Computed values

BaLa2Cd [P4mm] by GGA-PBEsol → C33 34.78 GPa, C44 21.02 GPa, Drude plasma energy ħω_p averaged over directions 3.742 eV, intraband plasma energy for polarisation parallel to the basal plane 3.968 eV, c-axis Drude plasma frequency 3.245 eV, product of resistivity and electron mean free path, averaged over directions 14.15 10⁻¹⁶ Ω m²